Calculations on NdNiSn [Pnma] with r2SCAN yield a mass per unit volume of 8.21 g/cm3, a ΔE vs. competing phases of -11 meV atom⁻¹ and a density of states at the Fermi level of 0.78 per eV per atom.
Calculations on As2CaCo2 [I4/mmm] with revTPSS yield a mass per unit volume of 6.45 g/cm3 and a density of states at the Fermi level of 0.52 per eV per atom.
With r2SCAN, we obtain for Ra2S4Si [Pnma] a mass per unit volume of 5.16 g/cm3, a ΔE vs. competing phases of -61 meV atom⁻¹ and an atomization energy per atom of 4.62 eV/atom.
With PBE0, we obtain for CuHf15O32 [P1] a mass per unit volume of 10.11 g/cm3 and a ΔE vs. competing phases of 84 meV atom⁻¹.
With r2SCAN+rVV10, we obtain for HgSe2Te [C2/m] a mass per unit volume of 7.37 g/cm3, a ΔE vs. competing phases of 10 meV atom⁻¹ and an atomization energy per atom of 2.29 eV/atom.
Calculations on CoGa2O4 [Fd-3m] with r2SCAN yield a mass per unit volume of 6.01 g/cm3, a ΔE vs. competing phases of -9 meV atom⁻¹ and an atomization energy per atom of 4.95 eV/atom.
With r2SCAN, we obtain for β-AgAlO2 a mass per unit volume of 5.44 g/cm3, a ΔE vs. competing phases of 83 meV atom⁻¹ and an atomization energy per atom of 5.13 eV/atom.
With r2SCAN, we obtain for Ca2Ir [I4/mcm] a mass per unit volume of 5.99 g/cm3, a ΔE vs. competing phases of 53 meV atom⁻¹, an atomization energy per atom of 4.08 eV/atom and a density of states at the Fermi level of 0.53 per eV per atom.
With r2SCAN, we obtain for NaNb3O8 [P21/c] a mass per unit volume of 4.87 g/cm3, a ΔE vs. competing phases of -14 meV atom⁻¹ and an atomization energy per atom of 6.44 eV/atom.
Calculations on CuO3Sr2 [Immm] with r2SCAN yield a mass per unit volume of 5.48 g/cm3, a ΔE vs. competing phases of -32 meV atom⁻¹ and an atomization energy per atom of 4.99 eV/atom.
With r2SCAN, we obtain for A15 SnZr3 a mass per unit volume of 7.28 g/cm3, a ΔE vs. competing phases of 24 meV atom⁻¹, an atomization energy per atom of 5.48 eV/atom and a density of states at the Fermi level of 1.00 per eV per atom.
With PBEsol, we obtain for Co3In2O8 [C2/m] a mass per unit volume of 6.59 g/cm3, a ΔE vs. competing phases of 18 meV atom⁻¹ and a density of states at the Fermi level of 0.34 per eV per atom.
With r2SCAN+rVV10, we obtain for Pt3Ta [Pmmn] a mass per unit volume of 20.60 g/cm3, a ΔE vs. competing phases of -79 meV atom⁻¹, an atomization energy per atom of 7.45 eV/atom and a density of states at the Fermi level of 0.50 per eV per atom.
Calculations on NScZr4 [C2/c] with r2SCAN yield a mass per unit volume of 5.77 g/cm3, a ΔE vs. competing phases of 64 meV atom⁻¹, an atomization energy per atom of 5.93 eV/atom and a density of states at the Fermi level of 0.96 per eV per atom.
Calculations on In5Mg2Rh [P4/mmm] with r2SCAN yield a mass per unit volume of 6.84 g/cm3, a ΔE vs. competing phases of 111 meV atom⁻¹, an atomization energy per atom of 2.77 eV/atom and a density of states at the Fermi level of 0.43 per eV per atom.
With r2SCAN, we obtain for Mn2Ni4Zr3 [P-1] a mass per unit volume of 7.78 g/cm3, a ΔE vs. competing phases of 33 meV atom⁻¹, an atomization energy per atom of 5.02 eV/atom and a density of states at the Fermi level of 0.82 per eV per atom.
With r2SCAN+rVV10, we obtain for AuLa16Pd15Sb32 [I-42m] a mass per unit volume of 8.01 g/cm3, a ΔE vs. competing phases of 14 meV atom⁻¹, an atomization energy per atom of 4.54 eV/atom and a density of states at the Fermi level of 0.61 per eV per atom.
Calculations on NbMoB [Cmcm] with r2SCAN yield a mass per unit volume of 8.59 g/cm3, a ΔE vs. competing phases of 42 meV atom⁻¹, an atomization energy per atom of 6.64 eV/atom and a density of states at the Fermi level of 0.38 per eV per atom.
With r2SCAN, we obtain for D022 GeMn3 a mass per unit volume of 7.68 g/cm3, a ΔE vs. competing phases of -3 meV atom⁻¹, an atomization energy per atom of 3.55 eV/atom and a density of states at the Fermi level of 0.48 per eV per atom.
With r2SCAN+rVV10, we obtain for Nd2(C4H4O4)2(C2O4)·2H2O [P-1] a mass per unit volume of 2.90 g/cm3 and a ΔE vs. competing phases of 89 meV atom⁻¹.
With r2SCAN, we obtain for BeRh2V [Fm-3m] a mass per unit volume of 9.00 g/cm3, a ΔE vs. competing phases of 69 meV atom⁻¹, an atomization energy per atom of 5.37 eV/atom and a density of states at the Fermi level of 0.99 per eV per atom.
Calculations on Hf48Li [R32] (non-spin-polarized) with r2SCAN yield a mass per unit volume of 13.18 g/cm3, an atomization energy per atom of 6.28 eV/atom and a density of states at the Fermi level of 0.705 per eV per atom.
Calculations on MoPd3 [R-3m] with r2SCAN+rVV10 yield a mass per unit volume of 11.65 g/cm3, a ΔE vs. competing phases of 59 meV atom⁻¹, an atomization energy per atom of 4.87 eV/atom and a density of states at the Fermi level of 1.15 per eV per atom.
Calculations on AgCd2InS4 [I-42m] with r2SCAN+rVV10 yield a mass per unit volume of 4.85 g/cm3, a ΔE vs. competing phases of 5 meV atom⁻¹ and an atomization energy per atom of 3.27 eV/atom.